{"compound": "orthorhombic Li13Pd10H13", "space_group": "Pmmm", "method": "r²SCAN", "computed band gap [eV]": 0.00}
{"compound": "Na14Tl", "space_group": "P42/mnm", "method": "r²SCAN", "shear modulus G [GPa]": 3, "modulus of elasticity [GPa]": 8}
{"compound": "monoclinic Tc3P", "space_group": "C2/m", "method": "r²SCAN", "magnetic moment [μB per atom]": 0.00}
{"compound": "monoclinic LiSrCaMg2ScN4", "space_group": "P21/m", "method": "r²SCAN+U ΔSCF, scaled to measurement", "estimated position of the lowest-energy 4f–5d absorption of trivalent cerium [eV]": 1.69}
{"compound": "Rb4MgBr6", "space_group": "R-3c", "method": "HSE06", "computed band gap [eV]": 5.28}
{"compound": "orthorhombic Cs4HfIn4SiP8", "space_group": "I222", "method": "PBEsol", "magnetic moment [μB per atom]": 0.00}
{"compound": "ZrPt5Al", "space_group": "C2/m", "method": "r²SCAN", "mean atomic volume [A^3/atom]": 15.7}
{"compound": "monoclinic YSc2Ge6SbTe12", "space_group": "C2/m", "system": "(13-3) facet, slab: large", "method": "the study of adsorption in HSE06 (starting from r²SCAN's structures)", "CO adsorption energy (HSE06) [eV]": -0.65}
{"compound": "Ag15AuGa8B8O32", "space_group": "I-4", "system": "(101) surface", "method": "r²SCAN", "specific surface energy [J m-2]": 0.53}
{"compound": "tetragonal CuInTe2", "space_group": "I-42d", "method": "a fit to the RPA's screening (on r²SCAN's bands)", "range-separation parameter [Å⁻¹]": 1.15}
{"compound": "tetragonal KGeTe2", "space_group": "P-421c", "method": "PBEsol", "magnetic moment [μB per atom]": 0.00}
{"compound": "Ca2LaYGa2O8", "space_group": "Pmc21", "method": "r²SCAN+U, scaled to measurement", "r²SCAN+U emission energy E_em of Mn²⁺ [eV]": 2.05}
{"compound": "SrPbS2", "space_group": "I41/amd", "method": "DD-r²SCANH with spin-orbit coupling", "computed band gap [eV]": 1.76}
{"compound": "hexagonal Sr2(CN2)F2", "space_group": "P63/mmc", "system": "(0001) facet", "method": "band alignment in G0W0 (on r²SCAN's bands)", "IP (G0W0, most stable surface) [eV]": 7.06, "depth of the G0W0 conduction band minimum below the vacuum level at the most stable surface [eV]": 0.63}
{"compound": "monoclinic Ac3BC2N", "space_group": "P2/m", "method": "r²SCAN", "E_form [eV per atom]": -0.57}
{"compound": "trigonal Y5Zr16N24", "space_group": "P-3m1", "method": "r²SCAN", "E_form [eV per atom]": -1.84}
{"compound": "orthorhombic MgSiAs2", "space_group": "Pna21", "method": "r²SCAN", "mass per unit volume [g/cm^3]": 3.57, "decomposition energy (negative if stable) [meV per atom]": -18, "E_coh [eV per atom]": 3.45}
{"compound": "CsAl7Sb4As2Te2", "space_group": "I-4m2", "method": "r²SCAN+rVV10", "E_form [eV per atom]": -0.48}
{"compound": "monoclinic ZnGeO3", "space_group": "C2/c", "system": "carriers: electrons", "method": "HSE06 with spin-orbit coupling where it matters, over all directions", "CBM effective mass [m_0]": 0.29}
{"compound": "orthorhombic Sc2Se3", "space_group": "Fddd", "method": "r²SCAN+rVV10", "E_form [eV per atom]": -1.97}
{"compound": "GdAl", "space_group": "Pbcm", "method": "r²SCAN", "E_form [eV per atom]": -0.45}
{"compound": "antiperovskite Sr3GeO", "space_group": "Pnma", "system": "(010) facet", "method": "r²SCAN", "remark": "may be polar", "specific surface energy [J m-2]": 0.89}
{"compound": "monoclinic Tl2Ba5Mn5(SO4)12", "space_group": "P2", "method": "r²SCAN+U", "mean atomic volume [A^3/atom]": 14.4}
{"compound": "LaOSe", "space_group": "P21/c", "method": "HSE06", "computed minimum vertical gap between the valence and conduction bands [eV]": 2.14, "computed band gap with SOC [eV]": 1.55, "mass per unit volume [g/cm^3]": 5.93, "decomposition energy (negative if stable) [meV per atom]": 85}